YZn$_{2}$ (space group Imma, no. 74) by DFT-r2SCAN -> root-mean-square Fermi velocity 4.95 10⁵ m/s, ratio of the middle to the lowest plasma frequency 1.0
NaMo6Se8 (space group R-3) by DFT-r2SCAN -> root-mean-square Fermi velocity 1.55 10⁵ m/s, ratio of the highest to the lowest plasma frequency 1.35
BaPdP (space group P$\bar{6}$m2, no. 187) by DFT-r2SCAN -> root-mean-square Fermi velocity 6.67 10⁵ m/s, difference between the highest and the lowest plasma frequency in r2SCAN 4.34 eV
Ti$_{5}$Ru$_{7}$Sb$_{3}$ (space group R3m, no. 160) by DFT-r2SCAN -> root-mean-square Fermi velocity 1.28 10⁵ m/s
Zr$_{3}$Os (space group P4/mmm, no. 123) by DFT-r2SCAN -> root-mean-square Fermi velocity 4.83 10⁵ m/s
Nb$_{5}$Sb$_{4}$ (space group I4/m, no. 87) by DFT-r2SCAN -> root-mean-square Fermi velocity 3.49 10⁵ m/s
SrPdP (space group P6$_{3}$/mmc, no. 194) by DFT-r2SCAN -> root-mean-square Fermi velocity 6.44 10⁵ m/s, ratio of the middle to the lowest plasma frequency 6.8
WMnP (space group Pnma, no. 62) by DFT-r2SCAN -> root-mean-square Fermi velocity 2.95 10⁵ m/s
Y$_{3}$RhAu (space group R3, no. 146) by DFT-r2SCAN -> root-mean-square Fermi velocity 1.28 10⁵ m/s
ScZrPdN (space group Cmcm, no. 63) by DFT-r2SCAN -> root-mean-square Fermi velocity 3.06 10⁵ m/s, ratio of the highest to the lowest plasma frequency 1.82
trinickel phosphide (space group R3, no. 146) by DFT-r2SCAN -> root-mean-square Fermi velocity 2.05 10⁵ m/s
LuNbCo$_{2}$Ge$_{4}$ (space group Immm, no. 71) by DFT-r2SCAN -> root-mean-square Fermi velocity 3.19 10⁵ m/s, ratio of the highest to the lowest plasma frequency 1.33
TiNbRe$_{2}$ (space group Fm$\bar{3}$m, no. 225) by DFT-r2SCAN -> root-mean-square Fermi velocity 7.55 10⁵ m/s
Rh$_{2}$BeSi (space group Fm$\bar{3}$m, no. 225) by DFT-r2SCAN -> root-mean-square Fermi velocity 7.27 10⁵ m/s
Y$_{3}$Ni$_{2}$ (space group R$\bar{3}$, no. 148) by DFT-r2SCAN -> root-mean-square Fermi velocity 1.52 10⁵ m/s
CsZnGa$_{6}$ (space group R$\bar{3}$m, no. 166) by DFT-r2SCAN -> root-mean-square Fermi velocity 4.64 10⁵ m/s, ratio of the middle to the lowest plasma frequency 1.9
MgIrP (space group Pmc2$_{1}$, no. 26) by DFT-r2SCAN -> root-mean-square Fermi velocity 4.56 10⁵ m/s
Zr6RuBi2 (space group P-62m) by DFT-r2SCAN -> root-mean-square Fermi velocity 2.90 10⁵ m/s, ratio of the highest to the lowest plasma frequency 2.39
CaRh2B2 (space group Fddd) by DFT-r2SCAN -> root-mean-square Fermi velocity 4.42 10⁵ m/s
Li2MgGa (space group F-43m) by DFT-r2SCAN -> root-mean-square Fermi velocity 9.98 10⁵ m/s
YNb$_{6}$Sn$_{6}$ (space group P6/mmm, no. 191) by DFT-r2SCAN -> root-mean-square Fermi velocity 4.65 10⁵ m/s, ratio of the middle to the lowest plasma frequency 1.2
MnPdAs$_{2}$ (space group P$\bar{3}$m1, no. 164) by DFT-r2SCAN -> root-mean-square Fermi velocity 5.72 10⁵ m/s
YRu$_{3}$Si$_{2}$ (space group P6/mmm, no. 191) by DFT-r2SCAN -> root-mean-square Fermi velocity 5.60 10⁵ m/s
MgCoGe (space group Pnma) by DFT-r2SCAN -> root-mean-square Fermi velocity 3.30 10⁵ m/s
ZrCuSi$_{2}$ (space group P4/nmm, no. 129) by DFT-r2SCAN -> root-mean-square Fermi velocity 5.43 10⁵ m/s
ZrTiInN (space group P-3m1) by DFT-r2SCAN -> root-mean-square Fermi velocity 3.36 10⁵ m/s, ratio of the middle to the lowest plasma frequency 1.4
MoMn$_{2}$B$_{4}$ (space group Immm, no. 71) by DFT-r2SCAN -> root-mean-square Fermi velocity 4.62 10⁵ m/s, excess of the majority spin's squared plasma frequency over the minority's -3.7 eV²
beta-NbPt$_{3}$ by DFT-r2SCAN -> root-mean-square Fermi velocity 3.39 10⁵ m/s
Nb3AsSe3 (space group P63/m) by DFT-r2SCAN -> root-mean-square Fermi velocity 2.24 10⁵ m/s, ratio of the highest to the lowest plasma frequency 1.80
B3Ir4Zn (space group Pmmm, #47) by DFT-r2SCAN -> root-mean-square Fermi velocity 6.78 10⁵ m/s
V$_{5}$Mo$_{7}$P$_{4}$ (space group C2, no. 5) by DFT-r2SCAN -> root-mean-square Fermi velocity 2.28 10⁵ m/s